formula; space group; case; theory; remark; top optical phonon [cm⁻¹]
Ca2Zn4S2TeSe3; C2; -; r2SCAN; without LO-TO splitting; 298
Ge₂BiGaTe₅; Cm, no. 8; same cell size and shape as Ge₂BiSbTe₅; PET-OMat-S (machine-learned potential); without LO-TO splitting; 192